| formula | space group | case | method | remark | result |
|---|---|---|---|---|---|
| magnesium methanide (Mg2C) | No. 164 | - | r2SCAN | - | ΔH_f 0.5 eV atom⁻¹ |
| NbTaCN | No. 156 | phosphorus substituting for carbon (P_C), 1 of 9 replaced | r2SCAN | - | substitution energy E_sub 0.5 eV |
| InPd2Pt | No. 123 | neutral palladium-on-indium antisite defect (Pd_In), calculated in a cell of 32 atoms | PBEsol | - | DOS within ~0.4 eV of E_F 0.873 states/eV per atom |
| Cd3LiCsO4 | No. 8 | - | AM05 | - | theoretical maximum bandgap in the neighbourhood of the Fermi energy 1.006 eV; theoretical HOMO-LUMO energy gap ΔE_HL 1.006 eV |
| Cr3Si-type PtV3 | - | tantalum substituting for vanadium (Ta_V), 1 of 24 replaced | r2SCAN | - | DOS within ~0.4 eV of E_F 1.145 states/eV per atom |
| TaLi2O3 | No. 12 | - | SevenNet-0 (machine-learned potential) | - | wavenumber of the lowest-lying optical phonon at the Brillouin zone centre (negative if imaginary) 81.48 cm⁻¹ |
| YLiPo2(11-20) surface | No. 166 | 13.1 Å thin film | r2SCAN | - | theoretical E_g (direct) 1.366 eV |
| HgCd2Mg2Te5 | No. 8 | iodine substituting for tellurium (I_Te) (next to 2 Hg and 2 Mg), 1 of 15 replaced | PET-OMat-S (machine-learned potential) | - | substitution energy E_sub -0.1 eV |
| NiCo3La2Si4 | No. 21 | aluminum substituting for cobalt (Al_Co) (site 1 of 3), 1 of 9 replaced | HISS | doubtful: the cell isn't fully relaxed | DOS within ~0.4 eV of E_F 0.259 states/eV per atom; spin polarisation near the Fermi level 1.88 %; net magnetic moment of the simulation cell (spin only) 14.37 Bohr magnetons; largest on-site spin moment 1.919 Bohr magnetons |
| Ru5Nb2Ta(100) surface | No. 55 | 13.5 Å thin film | r2SCAN+SOC | - | WF 4.2 eV |
| anti-CdI2-type Ti2O | P-3m1 | - | PBEsol+DMFT | - | largest persistent d-electron local moment in the paramagnet 0.061 Bohr magnetons; maximum short-time (τ = 0) d-shell moment 1.575 Bohr magnetons |
| HgCd2SSe2(100) surface | No. 119 | 8.5 Å thin film | r2SCAN | - | surface energy σ 0.3 J/m^2 |
| MnAsS4 | - | two-dimensional crystal | BEEF-vdW | - | WF 5.9 eV |
| Ga3In4As7 | No. 8 | aluminum substituting for indium (Al_In) (site 3 of 4), 1 of 12 replaced | HSE06 | - | substitution energy E_sub -0.5 eV |
| LuTeH(11-20) surface | No. 187 | 5.8 Å thin film | HISS | - | EA 3.2 eV |
| Hf2CrN3 | Immm | (010) surface, 8.9 Å film | r2SCAN | - | mean NN distance 2.143 angstrom; geometric slab thickness excluding atomic radii 6.909 angstrom; minimum atomic pair distance r_min 2.072 angstrom |